Calculated properties

crystal & space group & system & functional & remark & result \\
\hline
CH$_3$-covered Ru(10$\bar{1}$5) & - & simulation cell of 1.35 nm² in the surface plane & rev-vdW-DF2 & - & work function (5.9 per nm²) 4.08 eV; mean Bader charge per adsorbate (5.9 per nm²) -0.30 e; work function (7.4 per nm²) 4.05 eV; mean Bader charge per adsorbate (7.4 per nm²) -0.30 e; work function (8.9 per nm²) 3.98 eV; mean Bader charge per adsorbate (8.9 per nm²) -0.30 e \\
initially bare Ir(100), after adsorbing 10.2 H per nm² & - & 1.18 nm² cell & RPBE//r2SCAN+rVV10 & r2SCAN+rVV10 missed its lab check on level shifts & work function 5.35 eV; change in work function from the unmodified surface -0.05 eV \\
coherently strained Mg film on bare TaC(100) & - & film thickness of 3 monolayers & r2SCAN+rVV10 & - & work function 3.70 eV; shortest distance from the first layer to substrate C 2.23 Å; magnitude of the top layer's Hirshfeld spin moment per atom 0.00 μB \\
an adlayer of PF3 on Ni/Si-terminated NiSi(010) (axes b < a < c) & - & 1.16 nm² cell & rev-vdW-DF2 & - & work function (0.9 per nm²) 5.13 eV; mean Bader charge per adsorbate (0.9 per nm²) -0.07 e; work function (1.7 per nm²) 5.20 eV; mean Bader charge per adsorbate (1.7 per nm²) -0.06 e; work function (2.6 per nm²) 5.25 eV; mean Bader charge per adsorbate (2.6 per nm²) -0.05 e \\
NH$_2$/RuAl(100) adlayer system with Al termination & - & simulation cell of 1.07 nm² in the surface plane & rev-vdW-DF2 & the surface itself rearranges & work function (9.3 per nm²) 3.07 eV; mean Bader charge per adsorbate (9.3 per nm²) -0.84 e; work function (11.2 per nm²) 3.13 eV; mean Bader charge per adsorbate (11.2 per nm²) -0.84 e; work function (13.0 per nm²) 2.79 eV; mean Bader charge per adsorbate (13.0 per nm²) -0.84 e \\
pseudomorphic Pt on Ag(111) & - & 2 monolayers & r2SCAN+rVV10 & - & work function 5.79 eV; shortest distance from the first layer to substrate Ag 2.82 Å; Bader charge per atom of the first layer -0.08 e; magnitude of the top layer's Hirshfeld spin moment per atom 0.34 μB; top layer's d-band centre relative to the Fermi level -2.09 eV \\
an adlayer of atomic O on Si-terminated C49-TiSi2(021) (axes a < c < b) & - & 1.36 nm² cell & rev-vdW-DF2 & - & work function (0.7 per nm²) 4.98 eV; mean Bader charge per adsorbate (0.7 per nm²) -1.43 e; work function (2.2 per nm²) 5.13 eV; mean Bader charge per adsorbate (2.2 per nm²) -1.38 e; work function (3.7 per nm²) 5.28 eV; mean Bader charge per adsorbate (3.7 per nm²) -1.36 e \\
pristine Cu(111) & - & inhibitor layer of hexanethiol (bound by HexSH → C6H13S* + ½ H2), surface cell area 1.48 nm², 0.7 molecules nm⁻² & r2SCAN+rVV10 & - & work function 4.22 eV \\
pseudomorphic Os on Cu(100) & - & 3 monolayers & r2SCAN+rVV10 & - & work function 5.55 eV; shortest distance from the first layer to substrate Cu 2.67 Å; Bader charge per atom of the first layer -0.07 e; magnitude of the top layer's Hirshfeld spin moment per atom 0.00 μB; top layer's d-band centre relative to the Fermi level -1.92 eV \\
an adlayer of NO on Si-terminated hexagonal MoSi2(10-11) & - & 1.07 nm² cell & rev-vdW-DF2 & - & work function (1.9 per nm²) 5.28 eV; mean Bader charge per adsorbate (1.9 per nm²) -2.05 e; work function (2.8 per nm²) 5.32 eV; mean Bader charge per adsorbate (2.8 per nm²) -2.12 e \\
(2×1) O/Mo(110) surface (1/2 ML O in 3-fold hollows) with an additional 7.2 adsorbed F per nm² & - & lateral cell area of 1.12 nm² & r2SCAN+rVV10 & a rebuilt layer, which a real surface needn't reach; this method missed its lab check on level shifts & work function 5.94 eV; change in work function from the unmodified surface 0.77 eV \\
cobalt & P6$_3$/mmc, hexagonal & unsupported 0.64-nm-thick nanosheet with (10$\bar{1}$0) faces, made, 6 atomic layers, Co termination top and bottom, bulk-truncated d$_{12}$ = 0.71 Å & RPBE on rescaled PBEsol geometries & this method missed its lab check on elements' work functions & work function 4.51 eV \\
bare TiN(100) surface & - & full inhibitor layer of acetic acid (bound by AcOH → C2H3O2* + ½ H2), surface cell area 1.78 nm², 5.6 molecules nm⁻² & r2SCAN+rVV10 & - & work function 2.81 eV \\
W(110)-(2×1)-O (0.5 ML, threefold hollow sites) & - & inhibitor layer of (dimethylamino)trimethylsilane (bound by SiMe3(NMe2) → SiC3H9* + C2H6N*), surface cell area 1.70 nm², 0.6 molecules nm⁻² & r2SCAN+rVV10 & sensitive to the site & work function 4.18 eV \\
an adlayer of N(CH3)3 on Al-terminated Al3Ta(110) & - & 1.4 nm² cell & rev-vdW-DF2 & - & work function (2.9 per nm²) 2.03 eV \\
coherent epitaxial Ir film on Nb(100) & - & 1 ML & r2SCAN+rVV10 & - & work function 4.52 eV; shortest distance from the first layer to substrate Nb 2.61 Å; Bader charge per atom of the first layer -1.12 e; magnitude of the top layer's Hirshfeld spin moment per atom 0.00 μB; top layer's d-band centre relative to the Fermi level -1.99 eV \\